Crystal & Space group & System & Functional & Result \\
\hline
alpha-Ti & P6$_3$/mmc & -1.2% biaxial strain in the (0001) plane & GFN1-xTB (tight binding) & frequency of the lowest Γ-point optical mode (negative values denote imaginary frequencies) 150.2 1/cm \\
TiCuAl2 & P3m1 & - & r²SCAN & frequency of the lowest Γ-point optical mode (negative values denote imaginary frequencies) 74.79 1/cm \\
beta-ZrNCl & - & at 3 GPa & PBE+D3(BJ) & frequency of the lowest Γ-point optical mode (negative values denote imaginary frequencies) 130.9 1/cm; mean κ$_{lat}$ (T = 300 K) 14.18 W/(m·K); basal-plane (⊥ c) lattice thermal conductivity at T = 300 K 19.51 W/(m·K); lattice thermal conductivity in the c direction at 300 K 3.521 W/(m·K); mean phonon thermal conductivity κ$_{ph}$ at 300 K, excluding phonon-isotope scattering 15.11 W/(m·K) \\
hexagonal Mo$_2$AsP & P$\bar{6}$m2 & - & PET-MAD-S 1.6 (machine-learned potential) & frequency of the lowest Γ-point optical mode (negative values denote imaginary frequencies) 184.7 1/cm \\